At the HSE06 hybrid DFT level, the N–Ta complex (N_O–Ta_Hf) in ferroelectric orthorhombic HfO₂ (in its lowest form at each charge) (remark: the supercell may bias an open shell's anisotropy; not checked against measurements) shows a linear strain dependence of the formation energy under in-plane biaxial tension on (001), defect charge -1, Fermi level pinned at the valence band edge of -8 meV/% and a first derivative of the defect formation energy with respect to tensile strain, [100] uniaxial stress, q = -1, Fermi level pinned at the top of the valence band of 28 meV/%.